formula & system & functional & remark & quadrupole coupling C_Q of ¹⁷O [MHz] & field-gradient asymmetry η \\
\hline
a-InGaZnO$_4$ at a low density of 4.75 g/cm³ & O atom (bonded to 1 In, 1 Ga and 1 Zn at 1.80 to 2.07 Å), undefected host, quenched structure no. 1 & r²SCAN & such values missed their lab check; a learned potential made the glass & 5.20 & 0.30 \\